Calculated properties

Within PBE, InPtPdDy [R-3m, No. 166] is found to have a shear modulus of 26 GPa and a Young's modulus E of 71 GPa.
Within PBE, BeB [R-3m] is found to have an average volume per atom of 7.0 Å^3/atom.
Within r2SCAN, Ni3Co2Th [P6/mmm, No. 191] is found to have a maximum local moment m_max of 1.66 μB, a magnetisation μ0M of 0.00 T, a Fermi-level spin polarization magnitude of 0.0 % and a magnetic energy difference ΔE = E_other − EFM (lowest-energy other order) of -5 meV per magnetic atom.
Within HSE06, MnLi2TeSe [I2_12_12_1, No. 24] is found to have a formation energy from the elements of -1.09 eV atom⁻¹.
ZnKAs [P-6m2, No. 187] was studied in r²SCAN+rVV10, where its formation energy from the elements equals -0.58 eV atom⁻¹.
Within r²SCAN+rVV10, ReBa2O4 [I4/mmm, No. 139] is found to have an average volume per atom of 15.4 Å^3/atom.
Within r2SCAN, Pt4KAs2 [Cmmm, No. 65] is found to have a density ρ of 11.40 g cm⁻³, an energy of cohesion of 4.63 eV atom⁻¹ and a density of states at the Fermi energy of 0.30 per eV per atom.
K2PdF4 [C2/m] was studied in r2SCAN, where its average volume per atom equals 17.1 Å^3/atom.
Within r2SCAN, Li6SbAs [I4_1/amd, No. 141] is found to have a formation energy from the elements of -0.76 eV atom⁻¹.
AlTlSi2Te6 [P1, No. 1] was studied in HSE06, where its calculated smallest direct band-gap energy Eg,dir equals 2.25 eV.
LiMn2AsS [P4mm] was studied in r2SCAN, where its density ρ equals 3.72 g cm⁻³ and its energy of cohesion equals 3.61 eV atom⁻¹.
Within r²SCAN+U, VCoO4 [Cc, No. 9] (spin-paired calculation) is found to have a density ρ of 5.16 g cm⁻³.
Zn4NaSb3 [P-6m2, No. 187] was studied in r2SCAN, where its shear modulus equals 12 GPa and its Young's modulus E equals 34 GPa.
Within r²SCAN+U, Mn3KO6 [P2_1/c, No. 14] is found to have a net spin moment of 0.30 μ_B/atom.
Within r2SCAN, Fe2MnAs3 [P6_3/mcm, No. 193] is found to have a net spin moment of 0.00 μ_B/atom.
Hg2B2O5 [P-1, No. 2] was studied in HSE06, where its calculated bandgap energy equals 3.91 eV.
Within r2SCAN, CuLi3H5 [P4/mbm, No. 127] is found to have a net spin moment of 0.00 μ_B/atom.
Cs3Bi (tricesium bismuthide) [Fm-3m, No. 225] (start: HSE06) was studied in GW (G₀W₀@HSE06), where its calculated bandgap energy equals 1.42 eV. In experiments on it, the band gap is 0.55 eV (β).
Within r2SCAN, LiP (lithium monophosphide) [Pna2_1, No. 33] is found to have a calculated bandgap energy of 1.28 eV.
La2GaPS6 [Pc] was studied in HSE06, where its calculated smallest direct band-gap energy Eg,dir equals 3.09 eV.
GdAlO3 (gadolinium orthoaluminate) [Imma, No. 74] was studied in PBE, where its density ρ equals 7.29 g cm⁻³ and its energy of cohesion equals 6.53 eV atom⁻¹. Experiment gives GdAlO3 (perovskite, Pnma) a density of 7.44 g/cm³ (from unit-cell volume).
MnPd3O4 [Cmmm] was studied in HSE06, where its average volume per atom equals 12.6 Å^3/atom.
Within HSE06+D3, MgSO4·H2O [C2/c] is found to have a formation energy from the elements of -1.79 eV atom⁻¹. When it is measured, the formation enthalpy is -1610 kJ/mol for MgSO4(H2O)1 (monoclinic, 298 K).
Within r²SCAN+rVV10, NdO2H [P2_1, No. 4] is found to have a formation energy from the elements of -2.79 eV atom⁻¹.